Simulation summary

r²SCAN predicts that SrAuGe3 in I4mm has a cell volume per atom of 22 Å³ per atom.